We ran r²SCAN on Pb4SnS3Se2 [Imm2, orthorhombic] (remark: doubtful) and found that its effective mass of electrons is 0.14 m₀.